Formula & System & Method & Remark & Result \\
\hline
bare Ru(0001) surface & reaction Ru(chd)(CO)3 → C9H7O3Ru* + H* (by C-H scission; Ru(chd)(CO)3 = tricarbonyl(1,3-cyclohexadiene)ruthenium) at a full inhibitor layer of trimethoxy(propyl)silane (bound by Si(nPr)(OMe)3 → SiC6H15O3* + ½ H2; 1.9 per nm²), A = 1.57 nm² per cell & r2SCAN+rVV10 & an unconfirmed saddle; the inhibitors move aside, over an unknown barrier & reacting C-H distance at the transition state 1.59 Å; reacting H-Ru distance at the transition state 1.72 Å; reacting C-Ru distance at the transition state 2.45 Å \\
bare Cu(111) surface & reaction CoCp2 → C10H9Co* + H* (by C-H scission; CoCp2 = bis(cyclopentadienyl)cobalt) at a full inhibitor layer of acetylacetone (enol) (bound by Hacac → C5H7O2* + ½ H2; 2.7 per nm²), less one molecule per cell,, A = 1.48 nm² per cell & r2SCAN+rVV10 & the inhibitors move aside, over an unknown barrier & reacting C-H distance at the transition state 1.64 Å; reacting H-Cu distance at the transition state 1.67 Å; reacting C-Cu distance at the transition state 1.99 Å \\
bare W(110) & reaction Mo(PhEt)2 → C16H19Mo* + H* (by C-H scission; Mo(PhEt)2 = bis(ethylbenzene)molybdenum) at a full inhibitor layer of butylphosphonic acid (bound by BuPO3H2 → PC4H10O3* + ½ H2; 5.4 per nm²), less one molecule per cell,, 1.48 nm² cell & r2SCAN+rVV10 & an unconfirmed saddle; the reference layer relaxed to a lower form & reacting C-H distance at the transition state 1.69 Å; reacting H-W distance at the transition state 2.10 Å; reacting C-W distance at the transition state 2.66 Å \\
bare Mo(110) surface & reaction MoO2(acac)2 → C10H13MoO6* + H* (by C-H scission; MoO2(acac)2 = bis(acetylacetonato)dioxomolybdenum) at a full inhibitor layer of acetic acid (bound by AcOH → C2H3O* + O* + ½ H2; 3.9 per nm²), less one molecule per cell,, A = 1.54 nm² per cell & r2SCAN+rVV10 & - & reacting C-H distance at the transition state 1.72 Å; reacting H-Mo distance at the transition state 2.04 Å; reacting C-Mo distance at the transition state 3.43 Å \\